Calculated properties

Formula & Space group & System & Method & Remark & Fermi contact hyperfine parameter a of ¹¹⁵In [MHz] & Axial hyperfine parameter b for indium-115 (with A∥ = a + 2b) [MHz] \\
\hline
cubic indium phosphide & F-43m & N_P–O_P complex, charge 0, spin 1/2, about Cs symmetry, nucleus: In with 1 N at 2.25 Å and 2 P at 2.63 Å, with the most spin & DD-PBE0 on HSE06 geometries & the isotropic part lacks core polarization & 3021 & 73.2 \\